{"compound": "a free-standing (111) film of 8 cation layers cut from cubic (Fm-3m) HfO2", "system": "bare, held to its symmetry", "method": "one-shot HSE06 on r2SCAN+rVV10 orbitals and geometries", "remark": "not checked against measurements; keeps its phase only while its symmetry is held", "surface energy (mean of both faces) [J/m²]": 0.98, "energy relative to the bulk monoclinic (P21/c) phase [meV per cation]": 405.7}
{"compound": "the reaction WOCl4* + AlH2* → WOCl3* + AlH2Cl* on W(110)", "method": "optB88-vdW//rev-vdW-DF2", "remark": "the same calculation in rev-vdW-DF2 missed its lab check; close to its periodic image, so may depend on the cell's size; the barrier may be far too high, as the path may not begin at the reactant's lowest pose; only an estimate, as no saddle converged", "activation barrier from the separately adsorbed reactants [eV]": 0.60}
{"compound": "Se-site P in free-standing 1T-SnSe₂ single layer", "method": "rev-vdW-DF2", "remark": "a lower bound, as the guest's own compounds aren't counted; not checked against measurements", "formation energy when neutral (Sn-rich, with P from black P) [eV]": 1.53, "formation energy when neutral (Se-rich, with P from black P) [eV]": 1.94}
{"compound": "S-adsorbed Ru(0001) (θ = 5.3 S/nm², initially adsorbate-free surface)", "system": "reaction S(g) → S(surface), A = 0.76 nm² per surface cell", "method": "r2SCAN+rVV10", "remark": "this method missed its lab check", "mean reaction energy (from zero up to this coverage) [eV]": -5.92}
{"compound": "amorphous Ga-Zn-O with Ga:Zn = 1:1", "system": "Zn atom (neighbours O at 1.92, 1.94, 2.08 and 2.30 Å; nearest metal Ga at 2.79 Å; 5.45 Å from the defect) at an O vacancy holding one H (charge 0; as H on metal; the missing O was bonded to 2 Ga and 1 Zn; nearest metals Zn at 1.8 Å, Ga at 1.9 Å, Zn at 2.5 Å, Ga at 2.8 Å and Ga at 3.3 Å)", "method": "LAK on r2SCAN geometries", "remark": "a learned potential made the glass; this form is never the stable one in HSE06", "net s spin on the atom (in its PAW sphere) [electrons]": 0.002, "net p spin on the atom (in its PAW sphere) [electrons]": 0.012, "net d spin on the atom (in its PAW sphere) [electrons]": 0.029}
{"compound": "B2 RuZr", "space_group": "Pm-3m, #221", "system": "r2SCAN-relaxed structure", "method": "PBEsol", "product ρλ of resistivity and mean free path (constant mean free path) [×10⁻¹⁶ Ω m²]": 16.8}
{"compound": "wurtzite AlN", "space_group": "P6₃mc, #186", "system": "pair made of an Al monovacancy and substitutional O on the N site, charge +1, spin 3/2, about Cs symmetry, nucleus: Al with 4 N at 1.88 to 1.90 Å, 1.9 Å from the atom with the most spin, mean of 2 alike", "method": "HSE06", "remark": "a state with opposed spins is lower; the ground state is unsure; the isotropic part lacks core polarization", "principal ²⁷Al hyperfine value (smallest in size) [MHz]": -7.89, "principal ²⁷Al hyperfine value (middle in size) [MHz]": -9.05, "principal ²⁷Al hyperfine value (largest in size) [MHz]": -9.33}
{"compound": "bare Si(100) p(2×2) surface with tilted dimers", "system": "C atom (bonded to 3 H and N; one of 6 alike) of intact adsorbed ZrCp(NMe2)3, θ = 0.85 nm⁻²", "method": "r2SCAN ΔSCF on r2SCAN+rVV10 geometries", "remark": "not checked against measurements; partly dissociated, with a bond stretched by over 18%", "core-level C 1s binding-energy shift (relative to C bonded to 3 H and N in gaseous ZrCp(NMe2)3) [eV]": 0.47, "initial-state part of the C 1s shift (relative to C bonded to 3 H and N in gaseous ZrCp(NMe2)3) [eV]": 1.79, "final-state (screening) part of the C 1s shift (relative to C bonded to 3 H and N in gaseous ZrCp(NMe2)3) [eV]": -1.32}
{"compound": "aqueous half-reaction [MoOF5]²⁻ + H⁺ + e⁻ ⇌ [MoF5(OH)]²⁻", "method": "ωB97M-V/SMD//B3LYP-D4 with no outer waters", "remark": "this method missed its lab check; the method's mean absolute error on like measurements is 0.49 V", "standard reduction potential vs SHE [V]": -0.22}
{"compound": "the reaction IrCl(CO)2* → Ir(CO)2* + Cl* on Al/Ir-terminated IrAl(110)", "method": "optB88-vdW//rev-vdW-DF2", "remark": "the same calculation in rev-vdW-DF2 missed its lab check", "activation barrier from the adsorbed reactant [eV]": 0.30}
{"compound": "Al", "space_group": "Fm-3m, #225", "system": "Br on a lattice site", "method": "PBEsol + defect scattering theory", "residual resistivity in the dilute limit [μΩ cm per at.%]": 4.08}
{"compound": "α-cristobalite SiO2(101) with 4.9 single silanols per nm²", "system": "surface O atom (bonded to 2 Si; 1.3 Å below the surface's top heavy atom; one of 4 alike)", "method": "r2SCAN on r2SCAN+rVV10 geometries", "Bader charge of O (ground state) [e]": -1.61, "Bader charge of O (with the core hole, counting its charge) [e]": -0.88}
{"compound": "TDMAHf/Mo(110) adsorption system (bare surface)", "system": "adsorbed as the whole molecule, 0.89 per square nanometre", "method": "rev-vdW-DF2", "remark": "the same calculation in r2SCAN+rVV10 missed its lab check", "adsorption energy (negative if bound) [eV]": -3.26}
{"compound": "vacancy-compensated La-doped Pca2₁ HfO₂, La on 6.25% of cation sites and vacancies on 1.56% of O sites", "system": "(111) film, εxx = εyy = 0%, single SQS cell (Hf₃₀La₂O₆₃)", "method": "r2SCAN+rVV10", "mean Born effective charge of La [e]": 4.29, "mean Born effective charge of Hf [e]": 5.18, "mean Born effective charge of O [e]": -2.60}
{"compound": "slab model of the orthorhombic Pca21 Hf₀.₅Zr₀.₅O₂ (001) surface (free-standing, 6 cation layers)", "system": "P along c, Hf and Zr ordered on alternate planes, 1×2 in-plane supercell, transfer of 1 O²⁻ per 53 Å² from the negative side to the positive side", "method": "HSE06 on r2SCAN+rVV10 geometries", "remark": "not checked against measurements; it may have no barrier to the lower form; only metastable; the k-mesh can miss a band edge", "ionisation energy (polarization's positive face) [eV]": 8.17, "ionisation energy (polarization's negative face) [eV]": 8.78, "electron affinity (polarization's positive face) [eV]": 3.21, "electron affinity (polarization's negative face) [eV]": 3.83, "calculated band gap (counting any surface states) [eV]": 4.96}
{"compound": "elementary step AlHCl₂* + * → AlHCl* + Cl* on Rh(111)", "method": "harmonic transition-state theory on r2SCAN+rVV10//rev-vdW-DF2", "remark": "the same calculation in rev-vdW-DF2 missed its lab check on barriers; a bond is so stretched that an adsorbate may be little more than its pieces; the slab's lower magnetic state isn't used", "log10 of the backward rate constant in s⁻¹ (300 °C, per site at unit coverages)": 9.2}
{"compound": "B-doped Ge (Fd-3m, 8.1×10²⁰ cm⁻³, 1.85 at.% substitutional B)", "system": "periodic neutral impurities, r2SCAN lattice of the undoped host, spin-orbit coupling neglected, conduction band minimum taken at the L point", "method": "r2SCAN", "remark": "not checked against measurements", "energy of the conduction valley at Γ relative to the band edge (undoped host) [eV]": -0.062, "change on doping in the energy of the conduction valley at Γ relative to the band edge [eV]": -0.005, "energy of the conduction valley at 0.81 of the way from Γ to X relative to the band edge (undoped host) [eV]": 0.346, "change on doping in the energy of the conduction valley at 0.81 of the way from Γ to X relative to the band edge [eV]": 0.007}
{"compound": "IrSi (iridium silicide)", "space_group": "Pnma, #62", "system": "N interstitial, N incorporated from NH₃ with loss of H₂, at its preferred site coordinated to 1 Si and 3 Ir", "method": "RPBE on rescaled r2SCAN geometries", "remark": "not checked against measurements", "solution energy (without zero-point energy) [eV]": 2.93, "solution energy (with zero-point energy from r2SCAN) [eV]": 2.54}
{"compound": "SiHI3 adsorbed on Si-terminated tetragonal WSi2(112)", "method": "rev-vdW-DF2", "remark": "this method missed its lab check on binding energies; a pose with a barely broken bond is lower; some starts fell apart, so it may be short-lived", "harmonic free energy of adsorption at 10 Pa (200 °C) [eV]": 0.63, "harmonic free energy of adsorption at 10 Pa (300 °C) [eV]": 0.89, "harmonic free energy of adsorption at 10 Pa (400 °C) [eV]": 1.16}
{"compound": "La-Pt compound La₇Pt₃", "space_group": "P6₃mc, #186", "system": "r2SCAN-relaxed structure", "method": "r2SCAN", "ballistic conductance per area (across the (0001) plane) [×10¹⁵ S/m²]": 0.261, "ballistic conductance per area (across the (10-10) plane) [×10¹⁵ S/m²]": 0.201, "ballistic conductance per area (across the (11-20) plane) [×10¹⁵ S/m²]": 0.205, "ballistic conductance per area (across the (10-11) plane) [×10¹⁵ S/m²]": 0.240}
{"compound": "fluorinated rutile SnO2(110), with 9.3 F per nm²", "system": "reaction Sn* + 4 F* + H2(g) → Sn vacancy + SnHF3(g) + HF(g) at a top Sn atom (originally bonded to 5 O and 1 F), 1.29 nm² cell", "method": "r2SCAN+rVV10", "remark": "this method missed its lab check on which materials etch; sensitive to the slab's thickness", "overall reaction energy per atom removed [eV]": 6.09}
{"compound": "vacancy-compensated Mg-doped HfO₂ in the antipolar Pbca structure, 3.12% Mg on cation sites, 1.56% V_O on O sites", "system": "polar-phase (111) in-plane lattice, ε∥ = 0%, this phase in its lowest-energy epitaxial orientation, single quasirandom Hf₃₁MgO₆₃ supercell", "method": "LDA", "remark": "not checked against measurements", "shortest edge of the pseudocubic cell [Å]": 4.960, "middle edge of the pseudocubic cell [Å]": 5.010, "longest edge of the pseudocubic cell [Å]": 5.179}
{"compound": "an isolated pair of neutral Ti and Y atoms", "system": "lowest electronic state found, classical scattering by the repulsive part of the potential, Ti striking Y at rest, by laboratory energy", "method": "scalar-relativistic r2SCAN", "remark": "not checked against measurements", "nuclear stopping cross section (at 154 eV) [eV Å²]": 280, "nuclear stopping cross section (at 462 eV) [eV Å²]": 518, "nuclear stopping cross section (at 1538 eV) [eV Å²]": 912, "nuclear stopping cross section (at 4615 eV) [eV Å²]": 1340}
{"compound": "chlorine transfer from adsorbed SiCl₂ to the Si-terminated (10-11) surface of hexagonal MoSi₂ to form adsorbed SiCl", "method": "r2SCAN+rVV10//rev-vdW-DF2", "remark": "the same calculation in rev-vdW-DF2 missed its lab check; the saddle has no imaginary mode on a rigid slab; the surface itself rearranges", "activation barrier from the adsorbed reactant [eV]": 0.24, "energy of the transition state relative to the gas-phase reactant [eV]": -2.51}